First-principles data

## silicon nitride, Si primary knock-on atom (PKA), β-Si3N4 structure, PKA coordinated by 4 N, 182-atom supercell, 0 K, recoil away from a bonded neighbor ~3° off that bond axis, 68° from the direction to a bonded atom, 87° from the c axis, impact parameter 1.4 Å with the N atom 4.8 Å ahead
r2SCAN molecular dynamics results
maximum kinetic energy of any atom other than the PKA at a recoil energy of 35.7 eV: 1.4 eV
maximum kinetic energy of any atom other than the PKA at a recoil energy of 39.1 eV: 1.8 eV
maximum kinetic energy of any atom other than the PKA at a recoil energy of 42.8 eV: 2.3 eV